DFT results

1. Cu2CdSnSSe3 in Cm, +3% uniaxial strain along [010]: DFT (PBEsol) average volume per atom 23.3 Å3/atom
2. iron rhodium cobalt silicide FeRhCoSi in F4̄3m, no. 216, -2% uniaxial strain along [001]: HSE12s average volume per atom 12.3 Å3/atom
3. In₄NPAs₂ in P3m1, no. 156, +1.5% biaxial strain in the (10-10) plane: SevenNet-0 (machine-learned potential) average volume per atom 25.4 Å3/atom
4. intermetallic BaPt₂Zn₂ in I4/mmm, no. 139: hybrid DFT (HSE06) average volume per atom 21.2 Å3/atom